compound, space group, method, result
Ti3NbPd2, P4/mmm, r2SCAN, lowest zone-center optical phonon frequency (negative if imaginary) 83.16 cm^-1
barium hafnium lead oxide (Ba3Hf2PbO9), "P-3m1, #164", PBEsol, lowest zone-center optical phonon frequency (negative if imaginary) 49.08 cm^-1; ⟨ε_∞⟩ 5.001; direction-averaged n(0) 2.236; extraordinary minus ordinary refractive index -0.003